Calculated properties

We ran optB88-vdW on neutral W_{Ta} (site 2 of 2) in Ta2NbWS8 (space group Pmm2) (relative to the pure elements, supercell of 24 atoms) (remark: doubtful: it includes the strain energy of another functional's geometry) and found that its defect formation energy is 0.7 eV.

We ran DFT (r2SCAN) on a neutral Te interstitial in Sc5Te2 (space group Cmcm) (28-atom cell, Sc-rich) and found that its defect formation energy is 5.2 eV.

When a neutral Pt vacancy in MgPtCu4 (space group F-43m) (24-atom cell, from the pure elements) is calculated with DFT (LDA), the defect formation energy is 2.4 eV.

We ran PET-MAD-S 1.6 (machine-learned potential) on neutral Lu_{Ra} in Ra2LuMoO6 (space group Fm-3m) (relative to the pure elements, supercell of 40 atoms) and found that its defect formation energy is 2.0 eV.

We ran MS-B86bl on neutral Au_{Al} (5-fold site) in La2Pd4AuAl3 (space group P-4m2) (relative to the pure elements, supercell of 40 atoms) (remark: doubtful: it includes the strain energy of another functional's geometry) and found that its defect formation energy is 0.3 eV.

We ran r2SCAN+rVV10 on neutral V_{Ti} in TiNi4Au (space group F-43m) (relative to the pure elements, supercell of 24 atoms) and found that its defect formation energy is 4.8 eV.

When neutral V_{Sn} (next to 6 Cu and 2 Ni) in AgCuNiSn (space group R-3m) (relative to the pure elements, supercell of 32 atoms) is calculated with DFT (r2SCAN) (remark: doubtful), the defect formation energy is 0.4 eV.

When neutral As_{i} in MgRuAs (space group Pnma) (relative to the pure elements, supercell of 24 atoms) is calculated with DFT-PBEsol, the defect formation energy is 2.8 eV.

When neutral Ge_{Si} (site 2 of 5) in ordered W0.75Mo0.25Ge0.25Si1.75 (space group Imm2) (relative to the pure elements, supercell of 36 atoms) is calculated with r2SCAN+SOC (remark: doubtful: it includes the strain energy of another functional's geometry), the defect formation energy is 0.8 eV.

When neutral Br_{Bi} in BaCaBiBr (space group R-3m) (relative to the pure elements, supercell of 32 atoms) is calculated with MACE-MPA-0 (machine-learned potential), the defect formation energy is -0.1 eV.

We ran PET-OMat-S (machine-learned potential) on neutral V_{In} (next to 1 N) in ordered In1.5Ga0.5NAs (space group Cm) (relative to the pure elements, supercell of 48 atoms) and found that its defect formation energy is 2.1 eV.

We ran DFT (r2SCAN) on a neutral O vacancy (site 3 of 8) in HfTi2VO8 (space group Cm) (36-atom cell, from the pure elements) and found that its defect formation energy is 4.8 eV.

We ran DFT-PBEsol on neutral Rh_{Pd} in Y4Rh3Pd (space group P4/mmm) (relative to the pure elements, supercell of 32 atoms) and found that its defect formation energy is 0.2 eV.

We ran DFT-PBEsol on neutral V_{Hf} (site 1 of 4) in Hf6Zr2CN7 (space group Pmmm) (relative to the pure elements, supercell of 32 atoms) (remark: doubtful) and found that its defect formation energy is 2.9 eV.

We ran r2SCAN+rVV10+SOC on neutral V_{S} (site 3 of 5) in ordered Hf0.4Zr0.2Ti0.4S2 (space group P-3m1) (relative to the pure elements, supercell of 45 atoms) (remark: doubtful: it includes the strain energy of another functional's geometry) and found that its defect formation energy is 4.4 eV.

When a neutral P vacancy (site 2 of 3) in In5AlP3Sb3 (space group Cm) (36-atom cell, from the pure elements) is calculated with DFT (r2SCAN) (remark: doubtful), the defect formation energy is 2.2 eV.

When a neutral Se interstitial in Cd5SSe4 (space group I-4) (30-atom cell, from the pure elements) is calculated with MACE-MPA-0 (machine-learned potential), the defect formation energy is 1.3 eV.

When neutral Pd_{Si} in Zr2PdSi2 (space group Immm) (relative to the pure elements, supercell of 35 atoms) is calculated with DFT (LDA) (remark: doubtful: it includes the strain energy of another functional's geometry), the defect formation energy is 1.2 eV.

When neutral N_{i} in Ca2MnPt4Ga3 (space group P-4m2) (relative to the pure elements, supercell of 30 atoms) is calculated with hybrid DFT (HSE06) (remark: doubtful: it includes the strain energy of another functional's geometry), the defect formation energy is 1.6 eV.

We ran DFT (r2SCAN) on a neutral Ta vacancy in La2TaN3O (space group Immm) (35-atom cell, from the pure elements) (remark: doubtful) and found that its defect formation energy is 11.4 eV.

We ran hybrid DFT (HSE06) on neutral V_{S} (site 1 of 3) in ordered CsYS1.5Te0.5 (space group P3m1) (relative to the pure elements, supercell of 32 atoms) (remark: doubtful: it includes the strain energy of another functional's geometry) and found that its defect formation energy is 5.0 eV.

We ran r2SCAN+D3(BJ)-ATM on neutral V_{Ca} (site 2 of 2) in SrCa2YPt (space group P4/mmm) (relative to the pure elements, supercell of 30 atoms) (remark: doubtful: it includes the strain energy of another functional's geometry) and found that its defect formation energy is 1.5 eV.

We ran DFT-PBEsol on neutral V_{Si} (next to 1 Si, 5 Ta and 3 Zr) in Zr2Ta3Si4 (space group P2_1/c) (relative to the pure elements, supercell of 36 atoms) and found that its defect formation energy is 3.0 eV.

When a neutral Co vacancy in AuCoO2 (space group R-3m) (28-atom cell, from the pure elements) is calculated with DFT (r2SCAN), the defect formation energy is 4.3 eV.